Simulation summary

* β-Sn (I4₁/amd), -1.5% axial strain in the [110] direction: TPSS average DOS within approximately ±0.2 eV of the Fermi level 0.476 states/eV per atom, average Fermi velocity 12.69 10⁵ m/s
* MgY2Ag (P4/mmm): PET-MAD-S 1.6 (machine-learned potential) G_VRH 23.40 GPa, Young's modulus (Voigt–Reuss–Hill average) 60.69 GPa, C11 74.04 GPa, C12 38.56 GPa, C13 42.07 GPa, C33 57.57 GPa
* delta′-Ti₂N, -1% biaxial strain parallel to (001): r²SCAN average DOS within approximately ±0.2 eV of the Fermi level 0.398 states/eV per atom, energy relative to the unstrained structure 3.826 meV/atom, avg. in-plane stress (+ = tension) -5.071 GPa
* CoIrTiGe (I-4m2): r²SCAN (remark: without LO-TO splitting) highest optical phonon frequency at Γ 297 cm⁻¹